## single tin adatom on a bare TiC(100) surface
RPBE results
remark: the same calculation in r2SCAN+rVV10 missed its lab check on metal adatoms
adsorption energy from the free atom (negative if bound): -2.185 eV

## Fe monomer on Zn(0001)
RPBE results
remark: the same calculation in r2SCAN+rVV10 missed its lab check on metal adatoms
adsorption energy from the free atom (negative if bound): -1.779 eV

## isolated Cr atom adsorbed on the basal plane of single-layer 1T-PtS<sub>2</sub>
HSE06+D3(BJ)//r²SCAN+rVV10 results
remark: the same calculation in r2SCAN+rVV10 missed its lab check on metal adatoms
adsorption energy from the free atom (negative if bound): -1.798 eV

## isolated Os atom adsorbed on the bare Ta termination of θ-TaN(0001)
rev-vdW-DF2 results
remark: the same calculation in r2SCAN+rVV10 missed its lab check on metal adatoms
adsorption energy from the free atom (negative if bound): -8.538 eV

## Hf monomer on Mo(100)
r²SCAN+rVV10 results
remark: this method missed its lab check on metal adatoms; probably depends on the cell's size; the slab's magnetism may be an artefact
adsorption energy from the free atom (negative if bound): -6.915 eV

## a single Ni adatom on Cu(110) under 3% of biaxial compression
GGA-PBEsol results
remark: the same calculation in r2SCAN+rVV10 missed its lab check on metal adatoms
adsorption energy from the free atom (negative if bound): -4.509 eV

## a single Ni adatom on Pt(111) under 1.5% of biaxial tension
GGA-PBEsol results
remark: the same calculation in r2SCAN+rVV10 missed its lab check on metal adatoms
adsorption energy from the free atom (negative if bound): -4.491 eV

## a single Ag adatom on monolayer h-BN under 1.5% of biaxial tension
r²SCAN+rVV10 results
remark: this method missed its lab check on metal adatoms
adsorption energy from the free atom (negative if bound): -0.300 eV